Computed values

formula & system & theory & remark & harmonic wavenumber (intensity-weighted mean) [cm-1] \\
\hline
Q³ α-cristobalite SiO$_{2}$(101) surface (4.9 SiOH nm⁻²) & band of the torsion of OH bonded to Si (mixed with the torsion of NH2 bonded to N; 3 modes per cell) at the reacting site after the step O-MoCl4* + N2H4 → O-MoCl3(NHNH2)* + HCl (earlier: MoCl5 binds at O-H and loses Cl as HCl), in-plane cell area of 1.6 nm² & rev-vdW-DF2 & such values missed their lab check in r2SCAN+rVV10; the product may have lower forms; less sure, as it couples to atoms that were held & 530 \\